| compound | case | functional | remark | thermochemical threshold at 0 K [eV] |
|---|---|---|---|---|
| gas-phase dissociative ionization e⁻ + Ir(EtCp)(cod) → Ir(cod)⁺ + EtCp + 2 e⁻ | cod: 1,5-cyclooctadiene | PBE0-D3(BJ)//ωB97X-D3(BJ) | not checked against measurements | 10.76 |
| gas-phase ion-pair formation e⁻ + WCl5(OMe2) → WCl4(OMe2)⁺ + Cl⁻ + e⁻ | - | ωB97M-V//ωB97X-D3(BJ) | not checked against measurements | 6.63 |
| NH$_{2}$⁻ + ZrCl fragmentation channel in DEA to gaseous ZrCl(NH$_{2}$) | - | B2GP-PLYP-D3(BJ)//ωB97X-D3(BJ) | not checked against measurements; a ground state's spin is unsure | 3.89 |
| gas-phase dissociative electron attachment e⁻ + SiF3(NEtMe) → SiF2(NEtMe) + F⁻ | - | ωB97M-V//ωB97X-D3(BJ) | not checked against measurements | 3.67 |
| the gas-phase dissociative electron attachment e⁻ + SiH2(OMe)2 → SiH2(OMe)⁻ + OCH3 | - | PBE0-D3(BJ)//ωB97X-D3(BJ) | not checked against measurements | 3.51 |
| gas-phase dissociative ionization e⁻ + BMe2Cl → BMeCl⁺ + CH3 + 2 e⁻ | - | CCSD(T)//ωB97X-D3(BJ) | not checked against measurements | 11.14 |
| gas-phase dissociative electron attachment e⁻ + SiEtF3 → SiF3 + C2H5⁻ | - | CCSD(T)//ωB97X-D3(BJ) | not checked against measurements | 4.42 |
| the gas-phase ion-pair formation e⁻ + CrOCl2 → CrOCl⁺ + Cl⁻ + e⁻ | - | PBE0-D3(BJ)//ωB97X-D3(BJ) | not checked against measurements; a ground state's spin is unsure | 9.34 |